Simulation summary

When orthorhombic AgHfS<sub>4</sub>Sc (space group Imma, orthorhombic) (constrained to the ScAgTiS<sub>4</sub> lattice) is calculated with r2SCAN, the calculated bandgap is 0.6 eV. When hexagonal NiSn (space group P6<sub>3</sub>/mmc, hexagonal) (+1.5% strain along [0001], no Poisson relaxation) is calculated with OFR2, the calculated bandgap is 0.0 eV. When ramsdellite TiO2 (space group Pnma) (at 20 GPa) is calculated with HSE06, the calculated bandgap is 3.5 eV. Experiment gives TiO2 (phase not stated) at ambient pressure a band gap of 3.05 eV (at T above 800 K). We ran PBEsol+SOC on rhombohedral Co<sub>3</sub>RuZr<sub>2</sub> (space group R-3m, rhombohedral) and found that its calculated bandgap is 0.0 eV. We ran HSE06 on PbBiVO5 (space group P-1) (at 2.5 GPa) and found that its calculated bandgap is 3.8 eV. When orthorhombic Cd<sub>2</sub>MgTe<sub>6</sub>Zn<sub>3</sub> (space group Pmm2, orthorhombic) is calculated with rev-vdW-DF2, the calculated bandgap is 1.0 eV. When trigonal In<sub>2</sub>LuN<sub>6</sub>Sc<sub>3</sub> (space group P3m1, trigonal) is calculated with SOGGA, the calculated bandgap is 0.3 eV. When tetragonal GeTiV (space group I4/mmm, tetragonal) (ε_[100] = +1%, uniaxial) is calculated with HSEsol, the calculated bandgap is 0.0 eV. When hexagonal Rh<sub>3</sub>W (space group P6<sub>3</sub>/mmc, hexagonal) is calculated with HISS+SOC, the calculated bandgap is 0.0 eV. When Cu2ZnSnS4 (space group I-42m) is calculated with HSE06, the calculated bandgap is 1.3 eV. When Nb2GaC MAX phase (space group P63/mmc) (+2.4% biaxial strain in the (11-20) plane, other dimensions held) is calculated with r²SCAN+D3(BJ)-ATM, the calculated bandgap is 0.0 eV. We ran HSE06 on rhombohedral Be<sub>2</sub>Se<sub>4</sub>TeZn<sub>3</sub> (space group R3m, rhombohedral) and found that its calculated bandgap is 2.5 eV.